Calculated properties

When La at the Zn position (LaZn) in indium gallium zinc oxide (R3m) (ordered cell, q = +1, no phonon-electron scattering, n_def = 1e20 cm⁻³, isotropic average) is calculated with HSE06 (partly with r2SCAN force constants) + T-matrix and Boltzmann transport (remark: the same calculation in r2SCAN missed its lab check on dopants that give free carriers; the defect's scattering is probably a little low; the real, disordered material conducts heat much less well), the lattice contribution to the thermal conductivity at 200 K is 22.7 W/(m K), the lattice contribution to the thermal conductivity at 400 K is 11.7 W/(m K) and the lattice contribution to the thermal conductivity at 600 K is 8.10 W/(m K).

When Co at the Ga position (CoGa) in gallium arsenide (defect density 1e20 cm-3, -1 charge state, 3 unpaired spins, electron-phonon scattering not included) is calculated with HSE06 (partly with r2SCAN force constants) + T-matrix and Boltzmann transport (remark: the same calculation in r2SCAN missed its lab check on dopants that give free carriers; the defect's scattering is probably a little low; leaves out scattering by the defect's spin or reorientation; the change in the bonds probably reaches beyond the atoms calculated), the lattice contribution to the thermal conductivity at 200 K is 61.8 W/(m K), the lattice contribution to the thermal conductivity at 400 K is 29.9 W/(m K) and the lattice contribution to the thermal conductivity at 600 K is 19.3 W/(m K).